Computed values

GGA-PBEsol run on AgAlS₂ (P3m1, no. 156), biaxially strained by -1.6% in the (112̄0) plane finished: energy difference ΔE with respect to the unstrained lattice = 5.201 meV/atom, avg. in-plane stress (+ = tension) = -2.895 GPa
GGA-PBEsol run on Cd₄SeTe₅Zn₂ (P3m1, no. 156), +3% biaxial strain in (0001), no Poisson relaxation finished: energy difference ΔE with respect to the unstrained lattice = 16.66 meV/atom, avg. in-plane stress (+ = tension) = 2.686 GPa
PET-OMAD-S+D3(BJ) (machine-learned potential) run on tetragonal perovskite HfO₃Sr, biaxially strained by +1% in the (001) plane finished: energy difference ΔE with respect to the unstrained lattice = 2.531 meV/atom, avg. in-plane stress (+ = tension) = 3.035 GPa
AM05 run on AgBiOTe (P4/nmm, no. 129), +2.25% shear deformation between [001] and [110] finished: energy difference ΔE with respect to the unstrained lattice = 1.084 meV/atom, shearing stress = 0.754 GPa
MACE-MPA-0 (machine-learned potential) run on D022 Al₃V, uniaxial [100] strain of +1.6%, laterally clamped finished: energy difference ΔE with respect to the unstrained lattice = 1.960 meV/atom, uniaxial tensile stress (negative in compression) = 2.735 GPa
r²SCAN run on MgSSe₂Zn₂ (I4̄m2, no. 119), biaxially strained by +1% in the (100) plane finished: energy difference ΔE with respect to the unstrained lattice = 1.566 meV/atom, avg. in-plane stress (+ = tension) = 1.162 GPa
GGA-PBEsol run on ZnGeN2 (R-3m), +2% biaxial strain in the (10-10) plane finished: energy difference ΔE with respect to the unstrained lattice = 8.007 meV/atom, avg. in-plane stress (+ = tension) = 4.442 GPa
BLYP run on Al₄InN₂P₃ (R3m, no. 160), biaxially strained by +3% in the (101̄0) plane finished: energy difference ΔE with respect to the unstrained lattice = 16.46 meV/atom, avg. in-plane stress (+ = tension) = 4.809 GPa